Simulation summary

B4PAsSb2 [Pmm2, orthorhombic] was studied in DFT-LDA, where its bulk modulus equals 129 GPa.